Computed values

According to DFT (PBEsol), MnFeZn4 in P4/mmm has a lowest zone-center optical phonon frequency (negative if imaginary) of 73.89 cm^-1.